DFT results

According to DFT (r2SCAN), MgZrRhIn (space group F-43m, no. 216) has a m_e* of 0.75 m_0.
According to hybrid DFT (HSE06), In4AsSb3 (space group R3m) (on the lattice of In4PSb3) has a N(E) within ~0.2 eV of E_F of 0.021 states/eV per atom.
According to MGGAC, SeS (space group P1) (at 3 GPa) has a computed minimum direct band gap of 2.413 eV.
At the SevenNet-0 (machine-learned potential) level, K3Na6SbAs2O12 (space group I222, no. 23) shows an E_f of -1.72 eV atom⁻¹.
At the DFT-PBEsol level, FeCo3Ru4Ni6 (space group Pm) shows an E_f of 0.13 eV atom⁻¹.
At the hybrid DFT (HSE06) level, Pt3SSe3Te2 (space group Cm, no. 8) (+1% biaxial strain in the (001) plane) shows a computed band gap E_g of 0.00 eV.
According to DFT (r2SCAN), ordered V2Al0.5Ga0.5 (space group Cmmm, no. 65) has a N(E) within ~0.2 eV of E_F of 0.842 states/eV per atom.
According to r2SCAN+D3(BJ), Ga7N3As4 (space group R3m, no. 160) (at 16 GPa) has a N(E) within ~0.4 eV of E_F of 0.060 states/eV per atom.